First-principles data

When HfAl3 (space group Fmmm) is calculated with r2SCAN, the atomic volume is 16.8 Å^3/atom.